When neutral tungsten on the molybdenum site (W_Mo) in cubic WMo3 [Pm-3n] (32 atoms/cell) is calculated with r2SCAN, the average outward displacement of the defect's nearest neighbors is 0.000 Å and the largest displacement of a host atom is 0.015 Å.